{"formula": "encounter complex for gas-phase conversion of Ti(CH₃)₂I₂ and Al(CH₃)₃ into Ti(CH₃)₃I and Al(CH₃)₂I by ligand exchange", "case": "in the singlet electronic state", "xc": "ωB97X-D3(BJ)", "Al–I distance (bond formed in the reaction) [Å]": 2.91, "Mayer bond index of the Al-I bond that the reaction creates": 0.27}